Computed values

LaAuSb2 (P4/nmm), electrons as charge carriers | r²SCAN+SOC (remark: The undoped crystal's own electrons and holes change the coefficient by 10 μV/K or more up to 10²¹ per cm³ at 300 K, up to 10²¹ at 600 K and up to 10²¹ at 900 K, and the second set's often at heavier doping and lower temperature too. Those values hang on the overlap, and on giving electrons and holes the same relaxation time. r2SCAN can close a real gap. HSE06 gives these bands no gap) | Seebeck coefficient S at T = 900 K and doping concentration 1e+18 cm⁻³ -26 uV/K | Seebeck coefficient S at T = 900 K and doping concentration 1e+19 cm⁻³ -26 uV/K | Seebeck coefficient S at T = 900 K and doping concentration 1e+20 cm⁻³ -25 uV/K | Seebeck coefficient S at T = 900 K and doping concentration 1e+21 cm⁻³ -11 uV/K